Calculated properties

formula & symmetry & system & functional & remark & work function [eV] \\
\hline
C$_2$SeSnV$_4$ & #187 & (11$\bar{2}$0) surface, 4.6 Å film & r²SCAN & - & 4.28 \\
Pd4Au3 & Immm & (010) surface, 9.9 Å film & r²SCAN & - & 5.18 \\
BaCaZn & #129 & (110) surface, 8.1 Å film & HSE & - & 2.60 \\
CGe$_2$ & #119 & (100) surface, 5.2 Å film & GGA-PBEsol & - & 5.01 \\
AgGa$_2$Pt$_3$ & #123 & (110) surface, 6.1 Å film & GGA-PBEsol & doubtful & 4.88 \\
As$_4$CuPdSr$_2$ & #38 & (110) surface, 7.9 Å film & r²SCAN & - & 3.77 \\
Ge$_2$PdRuSr & #119 & (100) surface, 6.3 Å film & HSE & - & 3.73 \\
TaMoSi & Pnma & (001) surface, 8.0 Å film & r²SCAN & - & 4.59 \\
C$_2$Hf$_2$N$_3$Nb$_3$ & #12 & (100) surface, 18.4 Å film & r2SCAN+SOC & - & 4.60 \\
Ru$_4$V$_3$Zn & #166 & (11$\bar{2}$0) surface, 10.5 Å film & r²SCAN & - & 4.86 \\
BaF$_2$Sr & #166 & (11$\bar{2}$0) surface, 11.0 Å film & r2SCAN-L & - & 2.16 \\
AgNbS$_4$Ta & - & V$_{\mathrm{Nb}}^{×}$ in a sheet, 28-atom cell & optB88-vdW & doubtful & 6.08 \\
S$_6$Y$_5$ & #12 & (010) surface, 17.3 Å film & HSE & - & 2.72 \\
Au$_2$BaMgZn & #119 & (100) surface, 4.3 Å film & HSE & doubtful & 2.79 \\
Ir$_2$La$_3$PtSn$_3$ & #189 & (10$\bar{1}$0) surface, 13.0 Å film & r2SCAN+SOC & - & 2.75 \\
Bi$_2$OSr$_3$ & #63 & (110) surface, 7.5 Å film & r²SCAN & - & 2.46 \\
Sc4Co2Cu & R-3m & (0001) surface, 21.1 Å film & r2SCAN+rVV10 & - & 2.88 \\
AlO$_3$V & #11 & (100) surface, 9.8 Å film & GGA-PBEsol & not the ground state & 4.60 \\
CoFe$_3$Pt$_4$ & #123 & (110) surface, 9.5 Å film & HSE & doubtful: the cells may be in different spin or electronic states, so their differences needn't come from the stated change & 4.60 \\
AuCaPtSr & - & (110)-oriented film, about 8 Å thick & LDA & doubtful: the k-mesh, or the interpolation on it, may be too coarse & 2.62 \\
YMnAu₄ & - & (110)-oriented film, thickness t ≈ 8 Å & GGA-PBEsol & - & 4.19 \\
Zr2B & R3m & (11-20) surface, 6.3 Å film & HSE & doubtful: the cells may differ in a second way, such as a distortion that only some of them made, so their differences needn't come from the stated change & 3.17 \\
PbYb & #123 & (101) surface, 11.0 Å film & r2SCAN+D3(BJ) & - & 3.76 \\
Pd$_7$Pt$_2$ & #162 & (11$\bar{2}$0) surface, 9.5 Å film & HSE & - & 5.11 \\